Simulation summary

Task: estimate the r²SCAN result for substitutional Sr on the La site in CaLaP2Pd5 [P4/mmm, No. 123] (1/4 substitution).
Answer: substitution energy 0.81 eV

Q: What does PET-OMAD-S (machine-learned potential) give for substitutional Cl on the Se site in Mg2SeTe3Zn2 [Pm, No. 6] (1/4 substitution)?
A: The substitution energy is -0.06 eV.

Q: What does PET-OMat-S (machine-learned potential) give for substitutional Pd on the Ni site (site 2 of 2) in MnNi6Sb [P-6m2, No. 187] (1/18 substitution) (remark: not the ground state)?
A: The substitution energy is 0.00 eV.

Task: estimate the GGA-PBEsol result for substitutional Ti on the Zr site in Be17Zr2 [R-3m, No. 166] (1/4 substitution).
Answer: substitution energy 0.55 eV

Q: What does GGA-PBEsol give for substitutional Nb on the Ti site in epsilon-dititanium nitride [P4_2/mnm, No. 136] (1/16 substitution)?
A: The substitution energy is 0.66 eV.

Task: estimate the r2SCAN+D3(BJ)-ATM result for substitutional N on the O site in orthorhombic antiperovskite Ba3OSi (1/8 substitution).
Answer: substitution energy 4.37 eV

Task: estimate the r²SCAN result for Se substituting for P (site 1 of 2) in AlB3P2As2 [P3m1] (1 in 8).
Answer: substitution energy 1.77 eV

Task: estimate the r²SCAN result for substitutional Si on the Al site (next to 7 Al, 3 Ir and 1 V) in Al8Ir2V [Immm, No. 71] (1/32 substitution).
Answer: substitution energy 0.46 eV

Task: estimate the r2SCAN+rVV10+SOC result for substitutional Nb on the Mo site (site 2 of 4) in AgMo9Pt2 [P2/m, No. 10] (1/18 substitution) (remark: doubtful: it includes the strain energy of another functional's geometry).
Answer: substitution energy -0.33 eV

Q: What does PET-OMat-S+D3(BJ) (machine-learned potential) give for substitutional Mg on the Sc site in AlGaN3Sc [Cmc2_1, No. 36] (1/4 substitution)?
A: The substitution energy is 2.94 eV.

Task: estimate the PET-MAD-S 1.6 (machine-learned potential) result for substitutional Re on the Mo site (12-fold site) in Al8Mo3 [C2/m, No. 12] (1/9 substitution).
Answer: substitution energy 0.65 eV

Task: estimate the LDA result for substitutional Al on the Si site (next to 3 Ge and 1 Si) in ordered Ge0.75Si0.25 [C2, No. 5] (1/6 substitution) (remark: doubtful: it includes the strain energy of another functional's geometry).
Answer: substitution energy 0.46 eV

Q: What does vdW-DF3-opt1 give for substitutional Li on the Cu site in Ca2CuO3 (dicalcium cuprate) [Immm, No. 71] (1/5 substitution) (remark: doubtful: it includes the strain energy of another functional's geometry)?
A: The substitution energy is -1.76 eV.

Task: estimate the r2SCAN+D3(BJ) result for substitutional P on the Se site (site 2 of 4) in Pt3Se8Ta [P-3m1, No. 164] (1/24 substitution).
Answer: substitution energy 0.67 eV

Task: estimate the PET-OMat-S (machine-learned potential) result for Sn substituting for Ga (9-fold site) in CaAg6Ga4 [P-6m2] (1 in 12).
Answer: substitution energy 0.33 eV

Q: What does r2SCAN+SOC give for substitutional In on the Al site (next to 4 Al, 2 Nb and 6 Ti) in Al3NbTi2 [Cmmm, No. 65] (1/18 substitution) (remark: doubtful: it includes the strain energy of another functional's geometry)?
A: The substitution energy is 0.57 eV.

Q: What does r2SCAN+rVV10 give for Sn substituting for V in TiVMo2N4 [P3m1] (1 in 4)?
A: The substitution energy is 5.63 eV.

Q: What does PBEsol+D3(BJ) give for substitutional Cd on the Cu site in β-CCuNS [P6_3mc, No. 186] (1/8 substitution) (remark: doubtful: it includes the strain energy of another functional's geometry)?
A: The substitution energy is 1.81 eV.

Task: estimate the vdW-DF-cx result for substitutional Se on the N site in AgCNS [Pnnm, No. 58] (1/8 substitution) (remark: doubtful: it includes the strain energy of another functional's geometry).
Answer: substitution energy 2.27 eV

Task: estimate the r²SCAN result for Fe substituting for Cu in Cu2Cr3SbS8 [R-3m] (1 in 4).
Answer: substitution energy 0.03 eV

Task: estimate the GGA-PBEsol result for Ga substituting for Fe in Heusler FeCo2Ge [Fm-3m] (1 in 8).
Answer: substitution energy -0.22 eV

Task: estimate the optPBE-vdW result for substitutional Co on the Mn site in GaMnRh2 [Fm-3m, No. 225] (1/8 substitution) (remark: doubtful: it includes the strain energy of another functional's geometry).
Answer: substitution energy 0.89 eV

Task: estimate the GGA-PBEsol result for Ga substituting for Zn (9-fold site) in Y3Zn4Al7 [C2/m] (1 in 12).
Answer: substitution energy -0.19 eV

Q: What does BEEF-vdW give for substitutional W on the vanadium site in Al5V4 [I4/mmm, No. 139] (1/12 substitution) (remark: doubtful: it includes the strain energy of another functional's geometry)?
A: The substitution energy is 0.46 eV.

Task: estimate the r²SCAN result for substitutional Ge on the Sb site in CaHSbZn [R-3m, No. 166] (1/8 substitution).
Answer: substitution energy 1.10 eV

Task: estimate the TM result for substitutional Pb on the Si site in FeRuSi2Y2 [P-4m2, No. 115] (1/8 substitution) (remark: doubtful: it includes the strain energy of another functional's geometry).
Answer: substitution energy 2.22 eV

Q: What does HSE06+D3(BJ) give for substitutional Se on the Cl site (site 2 of 2) in Br2ClIn [P1, No. 1] (1/8 substitution) (remark: doubtful: it includes the strain energy of another functional's geometry)?
A: The substitution energy is 2.34 eV.

Q: What does r2SCAN+SOC give for Sr substituting for Ba (site 1 of 2) in Ba3W2O9 [R-3m] (1 in 12)?
A: The substitution energy is -0.06 eV.

Task: estimate the PET-OMat-S (machine-learned potential) result for substitutional Co on the Rh site (site 1 of 2) in B4Ca2NiRh4 [Fmmm, No. 69] (1/12 substitution).
Answer: substitution energy 0.75 eV

Q: What does r²SCAN give for Ge substituting for Ga (site 1 of 6) in InGa6P3As4 [R3m] (1 in 18)?
A: The substitution energy is 1.76 eV.

Q: What does GGA-PBEsol give for substitutional Zn on the Co site in CoPt3 [I4/mmm, No. 139] (1/8 substitution)?
A: The substitution energy is -0.77 eV.

Q: What does r2SCAN+rVV10 give for substitutional Ge on the Sb site in tetradymite-type Sb2SeTe2 [R-3m, No. 166] (1/14 substitution)?
A: The substitution energy is 0.43 eV.